First-principles data

At the DFT-r2SCAN level, amorphous 30.7Al2O3–26.1HfO2–24.8ZrO2–18.3SiO2 (mol%) (remark: a learned potential made the glass) shows a static dielectric constant of 12.2.

At the r²SCAN with HSE06's shift level, amorphous 36.1In2O3–49ZnO–15MgO (mol%) (remark: a learned potential made the glass) shows a refractive index at 633 nm of 2.118.

According to r²SCAN+rVV10, amorphous Si91Ca9 oxynitride with 29% N (remark: a learned potential made the glass) has a density of 2.580 g/cm³, a Young's modulus of 113 GPa, a mean coordination of the cations of 4.18, a mean bond length of 1.772 Å and a formation energy of -2.37 eV/atom.

At the r²SCAN+rVV10 level, amorphous Si91C9 at 2.246 g/cm³ (remark: a learned potential made the glass) shows a Young's modulus of 116 GPa, a mean bond length of 2.307 Å, a formation energy of 0.294 eV/atom and a pressure of -3.7 GPa.